Calculated properties

Calculations on an O atom (bonded to 1 Ga and 2 Zn; 2.73 Å from the defect) at an O vacancy (charge +2; the missing O was bonded to 2 Ga and 1 Zn; nearest metals Ga at 2.1 Å, Ga at 2.7 Å, Zn at 2.7 Å, Ga at 3.4 Å and Zn at 3.9 Å) in amorphous InGaZnO4 (cooled at 270 K/ps) with r²SCAN (remark: not checked against measurements; a learned potential made the glass; without the cell's charged background, about 0.2 eV higher per unit of positive charge; with the core hole its sign may differ) yield an O 1s XPS binding energy shift (initial-state approximation) referenced to the mean of all O sites in the defect-free film of 0.24 eV and a defect-induced initial-state shift in the O 1s binding energy of the same atom of 0.37 eV. With rev-vdW-DF2//r²SCAN+rVV10, we obtain for the reaction O-H* + Ru(EtCp)(dmpd) → O-Ru(EtCp)* + Hdmpd (Ru(EtCp)(dmpd) = (2,4-dimethylpentadienyl)(ethylcyclopentadienyl)ruthenium) at a full inhibitor layer of butylphosphonic acid (bound by BuPO3H2 + OH* → PC4H10O3* + H2O; 0.7 per nm²) on methylated amorphous SiO2 (a model of SiOCH), with 2.8 Si-CH3 and 1.4 OH per nm² (1.45 nm² cell) (remark: not checked against measurements; one patch of a glass that a learned potential made; the slab may have a lower form) a reaction energy to the adsorbed products, relative to the separated reactants of 0.48 eV and a reaction energy to the fully separated products, referenced to the separated reactants of 1.72 eV.